{"formula": "monoclinic ZnBa2SbN", "sg": "P21/m", "case": "evaluated at temperature T = 600 K", "xc": "r2SCAN+rVV10", "median phonon mean free path for heat conduction [nm]": 11, "median velocity of the phonons responsible for heat conduction [km/s]": 1.9, "median relaxation time of heat-carrying phonons [ps]": 5.5}
{"formula": "tetragonal ScCaS2F", "sg": "P4/nmm", "case": "evaluated at temperature T = 300 K", "xc": "r2SCAN", "median phonon mean free path for heat conduction [nm]": 14, "median velocity of the phonons responsible for heat conduction [km/s]": 3.2, "median relaxation time of heat-carrying phonons [ps]": 4.4}
{"formula": "α-Zr2O9P2", "case": "evaluated at temperature T = 300 K", "xc": "r2SCAN", "median phonon mean free path for heat conduction [nm]": 29, "median velocity of the phonons responsible for heat conduction [km/s]": 3.2, "median relaxation time of heat-carrying phonons [ps]": 8.8}
{"formula": "trigonal ZnMg2O3", "sg": "P-3m1", "case": "evaluated at temperature T = 600 K", "xc": "r2SCAN", "median phonon mean free path for heat conduction [nm]": 4.1, "median velocity of the phonons responsible for heat conduction [km/s]": 4.1, "median relaxation time of heat-carrying phonons [ps]": 1.0}